Calculated properties

When 1T-PtTe<sub>2</sub>(11-20) surface (10.1 Å slab) is calculated with revPBE, the density of states N(E) averaged over approximately E<sub>F</sub> ± 0.2 eV is 0.466 states/eV per atom.
When Al (Fm-3m) is calculated with RPBE+D3, the density of states N(E) averaged over approximately E<sub>F</sub> ± 0.2 eV is 0.387 states/eV per atom and the ⟨v<sub>F</sub>⟩ is 14.81 10⁵ m/s.